First-principles data

parallel bilayer of H-WTe2 on PtS2 in AbC BcB stacking, bottom-up stacking notation, uppercase anions, strained into a commensurate 1×1 cell by optB86b-vdW (remark: not checked against measurements; sensitive to the choice of valence shells) => energy relative to AbC AbA stacking -13.64 meV per unit cell, interlayer spacing d (between the facing atomic planes) 3.150 Å